DFT results

TlSbCl6 (C2/c, monoclinic); r2SCAN+rVV10; average QTAIM atomic volume of Tl: 31.1 Å3; average QTAIM atomic volume of Sb: 12.2 Å3; average QTAIM atomic volume of Cl: 28.1 Å3
Rb2H(BH4) (Imm2); r²SCAN; average QTAIM atomic volume of Rb: 28.7 Å3; average QTAIM atomic volume of B: 3.7 Å3; average QTAIM atomic volume of H: 13.5 Å3
Y6CS2 (C2/m, monoclinic); r2SCAN+rVV10; average QTAIM atomic volume of Y: 24.7 Å3; average QTAIM atomic volume of C: 21.7 Å3; average QTAIM atomic volume of S: 27.2 Å3
Ni2IrZn4 (I4/mmm, tetragonal); r²SCAN; average QTAIM atomic volume of Ni: 13.1 Å3; average QTAIM atomic volume of Ir: 19.2 Å3; average QTAIM atomic volume of Zn: 12.7 Å3
SnV4Se8 (C2/m); r²SCAN; average QTAIM atomic volume of Sn: 21.7 Å3; average QTAIM atomic volume of V: 10.3 Å3; average QTAIM atomic volume of Se: 29.2 Å3
K2SrGeO4 (I-4); r²SCAN; average QTAIM atomic volume of K: 21.0 Å3; average QTAIM atomic volume of Sr: 19.4 Å3; average QTAIM atomic volume of Ge: 8.6 Å3; average QTAIM atomic volume of O: 19.5 Å3
Y2Rh4ZnGa3 (P-4m2, tetragonal); r²SCAN; average QTAIM atomic volume of Y: 15.7 Å3; average QTAIM atomic volume of Rh: 21.6 Å3; average QTAIM atomic volume of Zn: 14.3 Å3; average QTAIM atomic volume of Ga: 14.8 Å3
MgTe2O5 (Pbcn, orthorhombic); r²SCAN; average QTAIM atomic volume of Mg: 4.8 Å3; average QTAIM atomic volume of Te: 17.1 Å3; average QTAIM atomic volume of O: 15.5 Å3
LiLaZr2N4 (Cmcm); r²SCAN; average QTAIM atomic volume of Li: 2.5 Å3; average QTAIM atomic volume of La: 18.3 Å3; average QTAIM atomic volume of Zr: 10.9 Å3; average QTAIM atomic volume of N: 14.5 Å3
Ca2AgAl3 (P63/mmc); r²SCAN; average QTAIM atomic volume of Ca: 14.5 Å3; average QTAIM atomic volume of Ag: 29.0 Å3; average QTAIM atomic volume of Al: 22.7 Å3
Ca2NiRhSi2 (P-4m2); r²SCAN; average QTAIM atomic volume of Ca: 14.9 Å3; average QTAIM atomic volume of Ni: 14.5 Å3; average QTAIM atomic volume of Rh: 20.4 Å3; average QTAIM atomic volume of Si: 24.7 Å3
BaNiRhSn2 (I-4m2); r²SCAN; average QTAIM atomic volume of Ba: 27.0 Å3; average QTAIM atomic volume of Ni: 17.7 Å3; average QTAIM atomic volume of Rh: 23.1 Å3; average QTAIM atomic volume of Sn: 26.2 Å3
Ca5PbTe6 (C2/m); r2SCAN+rVV10; average QTAIM atomic volume of Ca: 14.9 Å3; average QTAIM atomic volume of Pb: 26.5 Å3; average QTAIM atomic volume of Te: 48.1 Å3
Mn2SnS4 (P2/m); r²SCAN; average QTAIM atomic volume of Mn: 10.6 Å3; average QTAIM atomic volume of Sn: 18.3 Å3; average QTAIM atomic volume of S: 25.9 Å3
Cu2AgZn2Al2 (C2/m); r²SCAN; average QTAIM atomic volume of Cu: 14.2 Å3; average QTAIM atomic volume of Ag: 20.4 Å3; average QTAIM atomic volume of Zn: 13.8 Å3; average QTAIM atomic volume of Al: 10.7 Å3
Sr2AgZn3 (Cm, monoclinic); r²SCAN; average QTAIM atomic volume of Sr: 20.4 Å3; average QTAIM atomic volume of Ag: 28.9 Å3; average QTAIM atomic volume of Zn: 24.4 Å3
Sr2Pt6SbAs (Pmmn, orthorhombic); r²SCAN; average QTAIM atomic volume of Sr: 18.0 Å3; average QTAIM atomic volume of Pt: 23.1 Å3; average QTAIM atomic volume of Sb: 20.9 Å3; average QTAIM atomic volume of As: 16.9 Å3
Tb3NiSi2 (Pnma, orthorhombic); r²SCAN; average QTAIM atomic volume of Tb: 19.1 Å3; average QTAIM atomic volume of Ni: 18.0 Å3; average QTAIM atomic volume of Si: 28.3 Å3
IrCu2Zn (I-4m2, tetragonal); r²SCAN; average QTAIM atomic volume of Ir: 18.3 Å3; average QTAIM atomic volume of Cu: 10.9 Å3; average QTAIM atomic volume of Zn: 10.5 Å3
Zr6BiSb (Pm-3); r²SCAN; average QTAIM atomic volume of Zr: 19.7 Å3; average QTAIM atomic volume of Bi: 31.1 Å3; average QTAIM atomic volume of Sb: 31.0 Å3
LaYNiPd (Amm2); r²SCAN; average QTAIM atomic volume of La: 23.0 Å3; average QTAIM atomic volume of Y: 17.2 Å3; average QTAIM atomic volume of Ni: 23.7 Å3; average QTAIM atomic volume of Pd: 26.8 Å3
K2Zn3ScF12 (R-3m); r²SCAN; average QTAIM atomic volume of K: 24.4 Å3; average QTAIM atomic volume of Zn: 7.8 Å3; average QTAIM atomic volume of Sc: 8.0 Å3; average QTAIM atomic volume of F: 15.7 Å3
La3Mo4O16F (P-1, triclinic); r²SCAN; average QTAIM atomic volume of La: 17.9 Å3; average QTAIM atomic volume of Mo: 10.9 Å3; average QTAIM atomic volume of O: 16.2 Å3; average QTAIM atomic volume of F: 13.5 Å3
TiAu4Zn (C2/m, monoclinic); r²SCAN; average QTAIM atomic volume of Ti: 9.7 Å3; average QTAIM atomic volume of Au: 19.7 Å3; average QTAIM atomic volume of Zn: 11.4 Å3